When the yttrium bismuth chloride YBiCl$_{6}$ in P4/mmm is calculated with HSE06@PBE, the theoretical E$_{g}$ is 3.3 eV.

When V$_{O}^{0}$ (next to 2 Al) in lead aluminum niobium oxide Pb$_{2}$AlNbO$_{6}$ in P4/mmm (relative to the pure elements, supercell of 30 atoms) is calculated with SevenNet-l3i5+D3(BJ) (machine-learned potential), the formation energy E$_{f}$ is 4.3 eV.

When the lithium silver copper chloride Li$_{2}$AgCu$_{2}$Cl$_{5}$ in C2/m is calculated with PBE, the directional harmonic mean hole mass ⟨1/m$_{h}$*⟩⁻¹ is 2.977 m_0, the modulus of rigidity (Hill average) is 6.44 GPa, the Young's modulus E in the Hill approximation is 17.29 GPa, the highest Γ-point phonon frequency of the simulation cell is 386.7 cm⁻¹, the isotropic Poisson ratio (VRH) is 0.341 and the longitudinal sound velocity v$_{l}$ (polycrystalline) is 2.861 km s⁻¹.

When the (11-20) surface of PbCdTe2 in R-3m (4.5 Å film) is calculated with PBEsol, the theoretical E$_{g}$ is 1.0 eV.

We ran MACE-MPA-0+D3(BJ) (machine-learned potential) on Bi substituting for S (3-fold site) in Sb2S3 in C2/m (1 in 18) and found that its substitution energy E$_{sub}$ is 0.9 eV.

We ran MACE-MPA-0 (machine-learned potential) on Ta substituting for Ti (site 2 of 6) in Zr2Ti3 in Cm (1 in 18) and found that its substitution energy E$_{sub}$ is 0.2 eV.

We ran LDA on Se$_{I}$ in FeOCl-type TiNI (1 of 8 replaced) and found that its theoretical E$_{gap}$ (HOMO-LUMO) is 0.000 eV.

We ran HSEsol on the (11-20) surface of NaAuTe in P63/mmc (4.7 Å film) and found that its theoretical minimum direct band gap is 1.203 eV.

We ran r2SCAN on a neutral Ge vacancy (site 8 of 9) in SnGe3 in Cm (24-atom cell, Sn-rich) (remark: doubtful: it includes the strain energy of another functional's geometry) and found that its formation energy E$_{f}$ is 2.4 eV.

We ran PET-OMat-S (machine-learned potential) on Ti$_{V}$ in scandium vanadium nitride Sc$_{2}$VN$_{3}$ in P$\bar{3}$m1 (1 of 4 replaced) and found that its substitution energy E$_{sub}$ is -1.6 eV.

We ran revPBE on the (11-20) surface of TaSiC2 in P3m1 (9.7 Å film) and found that its theoretical E$_{g}$ is 0.0 eV.

When As$_{Te}$ (site 4 of 4) in Sc$_{4}$GeTe$_{7}$ in P$\bar{3}$m1 (1 of 21 replaced) is calculated with LDA (remark: doubtful: it includes the strain energy of another functional's geometry), the substitution energy E$_{sub}$ is 0.5 eV.